Calculated properties

r2SCAN run on amorphous InZnO_x (In/Zn = 1/5), 11 non-hydroxyl O atoms (those within 4 Å of the defect) at interstitial H (charge +1; as a hydroxyl; nearest metals Zn at 2.4 Å, Zn at 2.5 Å, Zn at 2.5 Å, Zn at 2.6 Å and In at 2.7 Å) (remark: not checked against measurements; a learned potential made the glass; without the cell's charged background, about 0.2 eV higher per unit of positive charge) finished: mean initial-state O 1s binding-energy shift (relative to the same atoms without the defect) = -0.08 eV
optB88-vdW//rev-vdW-DF2 run on SiH3 adsorbate on RuSi(110) in the CsCl structure, terminated by both Ru and Si, carrying 14.4 preadsorbed Si per nm², 0.97 nm² of surface per periodic cell (remark: the same calculation in rev-vdW-DF2 missed its lab check on clean surfaces; the surface itself rearranges) finished: formation energy (against SiH4(g) and H2(g)) = -0.52 eV, change in adsorption energy from the clean surface (positive if weaker) = 0.69 eV
r²SCAN molecular dynamics run on (10-10) surface of ruthenium, initially bare, with 13.1 oxygen atoms added per square nanometer, recoil ejection of RuO from the surface, outward-normal kick to the whole RuO group incl. shared ligands, 8 Ru-Ru, 2 Ru-O and 2 O-Ru bonds to the surface, Ru 1.59 Å below the highest atom, 0.92 nm² cell, 0 K, single trajectory at 10.74 eV recoil finished: force pulling the RuO back (at 13.91 fs) = 4.77 eV/Å, force pulling the RuO back (at 27.79 fs) = 1.93 eV/Å, force pulling the RuO back (at 42.79 fs) = 2.73 eV/Å, force pulling the RuO back (at 59.58 fs) = 4.08 eV/Å, force pulling the RuO back (at 80.44 fs) = 3.06 eV/Å, force pulling the RuO back (at 107.44 fs) = 2.10 eV/Å
rev-vdW-DF2//r²SCAN+rVV10 run on 2×1-reconstructed Si0.5Ge0.5(100) surface, one F per dimer atom, etch step F2(g) → F (on a further Ge and a further Si) + F (on the site's own Si), with the surface's Ge-Si parted (the first reaction of F2 near the Si-Ge dimer bond of (*Ge)2(*GeF)SiF), near the site: one Ge atom starts bonded to F at 1.74, Si at 2.40, Si at 2.41, Si at 2.46 Å, 1.22 nm² cell (remark: not checked against measurements; one random arrangement of the alloy) finished: adsorption energy before reaction (negative if bound) = -0.13 eV, reaction energy (from the separated reactants to the product) = -6.68 eV
r2SCAN run on H interstitial in 3:1:2 (In:Hf:Zn) amorphous In-Hf-Zn oxide, defect charge +1, hydroxyl bridging Zn and Hf via its O, with bonds of 2.04 and 2.08 Å respectively, H to next O 1.62 Å (remark: a learned potential made the glass; this method's wavenumbers just missed their lab check) finished: harmonic O-H stretch wavenumber = 2875 cm-1, O-H bond length = 1.007 Å, Bader charge of H = 0.62 e
transition-state theory with Eckart tunneling on ωB97M-V//ωB97X-D3(BJ) run on the gas-phase silylation SiBr4 + Si2Cl6 → SiBr3SiCl3 + SiBrCl3 (remark: not checked against measurements) finished: log10 of the rate constant in cm³ molecule⁻¹ s⁻¹ (100 °C, high-pressure limit) = -60.0, log10 of the rate constant in cm³ molecule⁻¹ s⁻¹ (200 °C, high-pressure limit) = -50.6, log10 of the rate constant in cm³ molecule⁻¹ s⁻¹ (300 °C, high-pressure limit) = -44.4, log10 of the rate constant in cm³ molecule⁻¹ s⁻¹ (400 °C, high-pressure limit) = -40.1
RPBE//rev-vdW-DF2 run on SiH3SiH2SiH2 adsorbed on Si-terminated Mo3Si(110) precovered with 5.9 I per nm², 1.35 nm² of surface per periodic cell (remark: the same calculation in rev-vdW-DF2 missed its lab check on clean surfaces) finished: formation energy (against SiH4(g) and H2(g)) = 1.55 eV
ωB97M-V//ωB97X-D3(BJ) run on gas-phase dissociative ionization e⁻ + WCl5(NHtBu) → WCl5 + NHtBu⁺ (rearranged) + 2 e⁻ (remark: not checked against measurements) finished: thermochemical threshold energy at 0 K = 6.91 eV
r2SCAN run on S at the Mo/TaN coincidence phase boundary, (110) plane of Mo against the N-terminated (0001) plane of WC-type TaN, 1.05 nm² of interface per solute atom, surface cell ratio 15:14, relative rotation 0.4°, residual TaN strain 1.4% / -0.7% (remark: not checked against measurements; an idealized interface, with no sites tried inside the TaN; the fracture surfaces are metastable; the host has moments that may be an artifact) finished: free-surface segregation energy from a substitutional site in bulk Mo (negative if bound) (solute on the TaN fracture surface) = -2.82 eV
transition-state theory on HSE06-D3(BJ)//r²SCAN+rVV10 run on OH-terminated SiO2(101) (α-cristobalite, single silanols, 4.9 OH nm⁻²), etch step (*O)SiF2(CH3) + HF(g) + H2O(g) → *OH + H2O(g) + SiF3(CH3)(g) (HF breaking the last Si-O back bond, with H2O as the proton's relay), computational cell spanning 1.63 nm² in the surface plane (remark: r2SCAN+rVV10 missed its lab check on barriers; the products lie above the transition state) finished: log10 of the rate constant of crossing the barrier in s⁻¹ (from the adsorbed state, 25 °C) = -5.5, log10 of the rate constant of crossing the barrier in s⁻¹ (from the adsorbed state, 250 °C) = 2.1, log10 of the rate constant of crossing the barrier in s⁻¹ (from the adsorbed state, 600 °C) = 6.2
optB86b-vdW on r²SCAN geometries run on tungsten monocarbide [P-6m2], Be impurity, chemical-potential range limited by precipitation of the pure elements or by vacancies forming spontaneously, without other compounds as competing phases (remark: the same calculation in r2SCAN missed its lab check) finished: equilibrium activation energy of diffusion by C vacancies, from its most stable site (W-rich) = 7.16 eV, equilibrium activation energy of diffusion by C vacancies, from its most stable site (C-rich) = 8.14 eV
PBEsol run on calcium and zirconium co-doped AlN, hexagonal BN-like polymorph with planarity enforced, 8.33% and 8.33% of cation sites respectively, on a wurtzite-phase (0001) template at +2% epitaxial strain, single quasirandom Al40Ca4Zr4N48 supercell (remark: not checked against measurements) finished: lattice constant a = 3.278 Å, lattice constant c = 4.439 Å
HSE06 run on diamond cubic Si [Fd-3m], Au on Si's site next to C on Si's site, in its lowest form at each charge finished: lowest principal value of the elastic dipole (positive if it expands the crystal) (charge 0) = -22.9 eV, middle principal value of the elastic dipole (positive if it expands the crystal) (charge 0) = -15.1 eV, highest principal value of the elastic dipole (positive if it expands the crystal) (charge 0) = -2.6 eV
HSE06 run on interstitial H near the Si3N4/Si(111) interface, depth 2.4 Å in Si (interface 2), bonded to 1 Si in charge state +1 and to 1 Si in charge state -1 (remark: one site in one model; a metastable level; this method missed its lab check) finished: transition level above valence band of Si (0/-1) = 1.01 eV, transition level below conduction band of Si (0/-1) = 0.12 eV, transition level above valence band of amorphous Si3N4 (0/-1) = 2.34 eV, transition level below conduction band of amorphous Si3N4 (0/-1) = 2.10 eV
r²SCAN+rVV10//rev-vdW-DF2 run on AlH2Br adsorbate on D0₂₃-type ZrAl3(110), Al termination (remark: the same calculation in rev-vdW-DF2 missed its lab check) finished: adsorption energy (negative if bound) = -2.45 eV, formation energy (against Al(s), HBr(g) and H2(g)) = -2.55 eV
HSE06 on r²SCAN geometries run on a-In–Ga–Zn–O with cation ratio In:Ga:Zn = 1:4:1, Ga atom (bonded to 4 O; 3.40 Å from the defect) at an O vacancy holding one H (charge -1; as H on metal; the missing O was bonded to 1 In, 1 Ga and 2 Zn; nearest metals Zn at 1.9 Å, Zn at 2.0 Å, Ga at 2.2 Å, In at 2.2 Å and Ga at 3.4 Å) (remark: such values missed their lab check; a learned potential made the glass; metals trap two of the electrons, and in HSE06 such forms are almost never as stable as charge +1; includes a lasting rearrangement of the glass; the sign means little, as η is near 1) finished: quadrupole coupling C_Q of ⁷¹Ga = -8.3 MHz